Calculated properties

HSE06 predicts that Ta7W (space group No. 65) has a mean atomic volume of 17.8 A^3/atom.
r2SCAN-L predicts that Ga4AlP5 (space group Imm2) has a calculated electronic band gap of 1.82 eV.
vdW-DF2 predicts that LaAgTe (space group No. 129) has a DOS near EF (about ±0.2 eV) of 0.232 states/eV per atom.
WC predicts that RbBaHgBi (space group No. 216) (lattice fixed to that of KBaHgBi) has a calculated electronic band gap of 0.57 eV.
PBEsol gives CaCuF6 (space group No. 148) (+0.8% equibiaxial strain in (0001)) (remark: doubtful: the average over energy may be far from the value at the Fermi level itself, and can even change the other way) a DOS near EF (about ±0.2 eV) of 0.664 states/eV per atom.
PBEsol predicts that Ti4PdHg (space group No. 123) has an elastic tensor component C33 of 152.1 GPa, an elastic tensor component C44 of 90.62 GPa, a Voigt-Reuss-Hill Poisson ratio ν_VRH of 0.320, a longitudinal sound velocity vl (polycrystalline) of 5.072 km s⁻¹, a transverse acoustic velocity vT in polycrystalline form of 2.610 km s⁻¹ and a ΘD (elastic) of 341.1 K.
B1WC gives ZrSn2S4Se2 (space group No. 156) a calculated electronic band gap of 1.38 eV.
r2SCAN+SOC gives NbMo2 (space group No. 67) a DOS near EF (about ±0.2 eV) of 0.556 states/eV per atom.
r2SCAN gives Rb2CdO2 (space group No. 72) (lattice fixed to that of Rb2ZnO2) a static dielectric constant of 9.2.
HSE06 predicts that BaFCl (space group No. 129) (lattice fixed to that of EuFCl) (remark: without LO-TO splitting) has a highest-frequency Γ mode without LO–TO splitting of 335 cm⁻¹.
PET-OMAD-S (machine-learned potential) predicts that Sc4Si3Ge (space group Cm) has a transverse acoustic velocity vT in polycrystalline form of 4.173 km s⁻¹ and a ΘD (elastic) of 526.1 K.
PBEsol gives Mg3AlN3 (space group No. 123) (remark: without LO-TO splitting) a highest-frequency Γ mode without LO–TO splitting of 947 cm⁻¹.
PBEsol predicts that CsNdS2 (space group No. 194) (under an applied pressure of 1 GPa) has a magnetic moment per atom of 0.75 μB/atom.
DD-r2SCANH gives B3N2As (space group No. 119) ([110] axis strained uniaxially by +1.5%) a calculated electronic band gap of 1.93 eV.
PBEsol gives In2AlAs3 (space group No. 156) (remark: without LO-TO splitting) a highest-frequency Γ mode without LO–TO splitting of 349 cm⁻¹.
r2SCAN gives Cu2CdPbS2Se2 (space group No. 5) (remark: without LO-TO splitting) a highest-frequency Γ mode without LO–TO splitting of 280 cm⁻¹.